| crystal | system | method | result |
|---|---|---|---|
| activated complex through which Si₂H₆ oxidatively adds to RhH(PF₃)₃ in the gas phase to yield RhH(SiH₃)₂(PF₃)₃ | on the singlet potential energy surface | ωB97X-D3(BJ) | breaking Si–Si bond length 2.38 Å; breaking-bond Si-Si bond order (Mayer) 0.85; Rh-Si distance of the shorter forming bond 2.92 Å; Rh-Si Mayer bond order of the shorter forming bond 0.18; length of the longer forming Rh–Si bond 2.97 Å; longer forming Rh-Si bond, Mayer bond order 0.16 |
| first transition state in the aqueous oxidation of the Si-Si bond of SiF3-SiH2PH2 (a cluster model of phosphorus-doped silicon) by peracetic acid | 3 further explicit waters, etchant at 1 mol/L, multistep oxidation; at this point: Si-O forms and H transfer | B3LYP-D4/C-PCM | d(Si–Si) for the bond to the leaving group 2.337 Å; absolute value of the imaginary frequency 186 cm-1; Si-O distance (forming bond) 2.194 Å; attack angle relative to the bond to the leaving group 88 ° |
| intermediate in the aqueous oxidation of the Si-Si bond of SiH3-SiH3 (a cluster model of silicon) by H2O2 | 4 further explicit waters, etchant at 1 mol/L, multistep oxidation; at this point: with the bond whole | B3LYP-D4/C-PCM | d(Si–Si) for the bond to the leaving group 2.348 Å |
| the intermediate in the aqueous oxidation of the Si-Si bond of SiH(OH)-Si on an edge of a ten-atom cage cut from silicon and capped with H, as on a (100) face (a cluster model of silicon) by H2SO5 | 3 further explicit waters, etchant at 1 mol/L, its parts already together, multistep oxidation; at this point: adduct | B3LYP-D4/C-PCM | d(Si–Si) for the bond to the leaving group 2.385 Å |
| second intermediate in the aqueous cleavage of the Si-Si bond of SiF2-Si on an edge of a ten-atom cage cut from silicon and capped with H, as on a (100) face (a cluster model of silicon) by F⁻ with NH4⁺ | 3 further explicit waters, etchant at 1 mol/L, its parts already together, associative path; at this point: with the bond broken and a new group on the center | B3LYP-D4/C-PCM | d(Si–Si) for the bond to the leaving group 5.245 Å |
| first transition state of silicon wet etching by OH⁻, modelled as aqueous cleavage of the Si-Si bond of the cluster Si(SiH₃)(OH)₂-SiH₃ | no further explicit waters, etchant at 1 mol/L, associative path; at this point: Si-O forms | B3LYP-D4/C-PCM | d(Si–Si) for the bond to the leaving group 2.346 Å; absolute value of the imaginary frequency 185 cm-1; Si-O distance (forming bond) 2.383 Å; attack angle relative to the bond to the leaving group 81 ° |